Crystal; Symmetry; System; Method; Dilatation ΔV/V [%]
RbPbSbCl6; P312; at 1 GPa; r2SCAN; -7.432
Sb2S2Se; R-3m, no. 166; under 4.5 GPa; r2SCAN+D3(BJ); -8.719
Hf3TiSe5Te3; P3m1, no. 156; under 8 GPa; r2SCAN+rVV10; -14.52
Mg2STe; I-42d; at 1 GPa; r2SCAN; -1.978